Formula & Space group & Case & Theory & Remark & Result \\
\hline
zinc(II) oxide & - & Te_{O} center, q = +1, S = 1/2, approximately C1 symmetry & PBEsol on HSE06 geometries & - & net spin on all the O atoms 0.43 electrons; net spin on all the Te atoms 0.40 electrons; net spin on all the Zn atoms 0.17 electrons \\
monoclinic zirconium oxide & P2_1/c, #14 & Te_{O} center, q = -1, S = 1/2, 3-fold coordinated O site with a mean Zr–O distance of 2.09 Å, approximate C1 symmetry & r²SCAN on HSE06 geometries & - & net spin on all the O atoms 0.27 electrons; net spin on all the Te atoms 0.01 electrons; net spin on all the Zr atoms 0.72 electrons \\
rutile titania & - & Os_{Ti} center, charge +1, spin 3/2, about D2h symmetry & DD-PBE0 on HSE06 geometries & - & net spin on all the O atoms 0.91 electrons; net spin on all the Os atoms 1.93 electrons; net spin on all the Ti atoms 0.16 electrons \\
zircon-type ZrSiO4 & - & Va_{Zr}-P_{Si} complex, q = 0, S = 1/2, approximately C1 symmetry & r²SCAN on HSE06 geometries & this charge is never the stable one & net spin on all the O atoms 1.02 electrons; net spin on all the P atoms 0.00 electrons; net spin on all the Si atoms -0.01 electrons; net spin on all the Zr atoms -0.01 electrons \\
cubic yttrium(III) oxide & Ia-3, #206 & Va_{Y}-Va_{O} complex, q = 0, S = 1/2, 6-fold coordinated Y site with a mean O–Y distance of 2.28 Å, approximate C1 symmetry & PBEsol on HSE06 geometries & this charge is never the stable one & net spin on all the O atoms 1.02 electrons; net spin on all the Y atoms -0.02 electrons \\
tetragonal strontium titanium oxide & I4/mcm, #140 & Tc_{Ti} center, charge state -1, spin S = 1, roughly C2h local symmetry & HSE06 & some of the distortion may be the host's own & net spin on all the O atoms 0.47 electrons; net spin on all the Sr atoms 0.00 electrons; net spin on all the Tc atoms 1.72 electrons; net spin on all the Ti atoms -0.18 electrons \\